Simulation summary

formula; symmetry; system; theory; remark; result
tetragonal vanadyl molybdate; #85; -; BEEF-vdW; doubtful; formation energy per atom -2.2 eV per atom
tetragonal Co4Fe2GaIn; #123; -; PBEsol; -; atomic volume 12 Å^3/atom
rhombohedral Ge3Sn; #160; neutral germanium vacancy (site 3 of 6), cell size N_atoms = 32; LDA; -; mean density of states in a window of roughly ±0.4 eV centred on EF 0.154 states/eV per atom
tetragonal Mo2RhV3; #123; -; HSE12; -; calculated E_gap 0.0 eV
AlPt6Y2; -; (001) surface slab, film thickness ~12 Å, plane indexed on the ordered lattice, Au replacing the outermost Pt atoms; r²SCAN; -; calculated E_gap 0.0 eV
fluorite-type AuIn2; -; -; r2SCAN+SOC; -; "mean density of states in a window of roughly ±0.2 eV centred on EF 0.326 states/eV per atom; mean Fermi velocity ⟨vF⟩ 11.38 10⁵ m/s"
In4S2Se3Te; -; neutral selenium vacancy (site 2 of 3) in a sheet, cell size N_atoms = 20; PBEsol+D3(BJ); doubtful; ionisation energy 5.9 eV
monoclinic Cu2SSe3SiZn(010) surface; #8; 15.4-Å-thick slab; r2SCAN+rVV10; -; γ_surf 0.7 J/m^2